Calculated properties

[rev-vdW-DF2] H(ads) on NiAl(110) with Al/Ni termination and 7.5 Cl(ads) per nm² already present, supercell area of 0.94 nm²: shortest H–Ni bond length between adsorbate and surface = 1.56 Å